DFT results

compound	case	functional	remark	result
clean Cu(111)	ordered monolayer of the carboxylic acid C9H18O2 (R-COOH → RCOO* + ½ H2, R = octyl), 4.55 molecules per nm², 1 per cell	rev-vdW-DF2	this kind of calculation missed its lab check; such changes were mostly too negative	change in work function on coating -1.06 eV
clean Mo(110)	ordered monolayer of the amine C18H39N (R-NH2 → RNH2*, R = octadecyl), 3.58 molecules per nm², 1 per cell	optB88-vdW on rev-vdW-DF2 geometries	this kind of calculation missed its lab check; such changes were mostly too negative; noisy by about 0.05 eV	change in work function on coating -2.24 eV
hydroxylated α-Al2O3(0001) (15.3 bridging OH/nm²)	ordered monolayer of the aminosilane C14H16F17NSi (O-H* + R-SiMe2(NMe2) → O-SiMe2R* + HNMe2, R = 1H,1H,2H,2H-perfluorodecyl), 3.41 molecules per nm², 2 per cell	rev-vdW-DF2	this kind of calculation missed its lab check; such changes were mostly too negative	change in work function on coating (the step in the vacuum level, with no band bending) 2.33 eV
clean (-111) surface of monoclinic HfO2	ordered monolayer of the carboxylic acid C7H6O2 (R-COOH → RCOO* + H*, R = phenyl, H* on a surface anion), 2.29 molecules per nm², 1 per cell	rev-vdW-DF2	this kind of calculation missed its lab check; such changes were mostly too negative	change in work function on coating (the step in the vacuum level, with no band bending) -1.87 eV
clean W(110)	ordered monolayer of the thiol C7H8S (R-SH → RS* + ½ H2, R = benzyl), 4.04 molecules per nm², 2 per cell	BEEF-vdW on rev-vdW-DF2 geometries	this kind of calculation missed its lab check; such changes were mostly too negative	change in work function on coating -1.47 eV